Calculated properties

| Crystal | Symmetry | Method | Highest zone-centre vibration of the computed cell [cm⁻¹] |
|---|---|---|---|
| Ba2CaSnS4 | P2/m | r2SCAN | 238.7 |